[r²SCAN+D3(BJ)-ATM] AlVO4 (aluminium orthovanadate) in Pnc2, point defect S_O (next to 2 Al and 1 V), 1 of 16 replaced (remark: doubtful: it includes the strain energy of another functional's geometry): substitutional energy = 4.1 eV
[DFT-PBEsol] AuPd2Pt in C2/m, point defect Li_Au, 1 of 9 replaced: substitutional energy = -1.3 eV